Simulation summary

## threefold-coordinated Ge atom bonded to two Ge and one O, close to the GeO₂/Ge(001) interface, 0.9 Å into the Ge from interface 1, total charge 0, reaction: Ge-H + HF → Ge-F + H2
r2SCAN results
remark: one path at one site in one model; not checked against measurements
forward barrier: 1.57 eV
reverse barrier: 1.65 eV
reaction energy (final less initial state): -0.08 eV

## regular Si-N bond near the interface of nitrided SiO2 on 4H-SiC(11-20), 0.8 Å into the 4H-SiC from interface 1, total charge 0, reaction: among the atoms of Si-N + HF, a step that breaks F-H and forms Si-F and N-H
r2SCAN+rVV10 results
remark: one path at one site in one model; a more direct path may be much lower; not checked against measurements
forward barrier: 1.54 eV
reverse barrier: 1.09 eV

## an O vacancy near the interface of Si4O5N2 on Si(001), 0.3 Å into the amorphous Si4O5N2 from interface 1, total charge 0, reaction: Si-Si + NH3 → Si-NH2 + H-Si
HISS results
remark: one path at one site in one model; an end point may not be fully relaxed; more than one step, with one saddle converged; the path dips below its start; not checked against measurements
forward barrier: 2.23 eV

## O vacancy near the amorphous SiO₂/amorphous InGaZnO₄ interface (model 2), 0.5 Å into the amorphous InGaZnO4 from interface 1, total charge +2, reaction: H in the O vacancy + H on a nearby anion → the vacancy + H2
HISS results
remark: one path at one site in one model; an end point may not be fully relaxed; the reactants have a lower arrangement; not checked against measurements
forward barrier: 1.02 eV
reaction energy (final less initial state): 0.14 eV